## Hf2GeTiO8 (C222, no. 21)
PBEsol results
density ρ: 6.732 g/cm^3
nearest-neighbor distance averaged over all atoms: 1.944 Å
lattice parameter along the a axis: 5.445 Å
b lattice parameter: 10.08 Å
c: 5.444 Å
mean distance d_avg of the 6 nearest atoms from the Ge site: 1.927 Å

## GeGa2Te4 (R-3m, no. 166)
rVV10 results
density ρ: 5.997 g/cm^3
nearest-neighbor distance averaged over all atoms: 2.854 Å
lattice parameter along the a axis: 4.152 Å
c: 40.21 Å
mean distance d_avg of the 6 nearest atoms from the Ga site: 2.961 Å

## SrAl2HfO6 (R32, no. 155)
PBE results
density ρ: 6.595 g/cm^3
nearest-neighbor distance averaged over all atoms: 1.972 Å
lattice parameter along the a axis: 5.302 Å
c: 12.91 Å
mean distance d_avg of the 3 nearest atoms from the Hf site: 2.054 Å

## PtNi3Al4 (R3, no. 146)
PBEsol results
density ρ: 7.843 g/cm^3
nearest-neighbor distance averaged over all atoms: 2.423 Å
lattice parameter along the a axis: 6.583 Å
c: 8.107 Å
mean distance d_avg of the 13 nearest atoms from the Al site: 2.677 Å